- PbCd4S3Se2 (Imm2): PET-MAD-S 1.6 (machine-learned potential) formation energy -0.7 eV/atom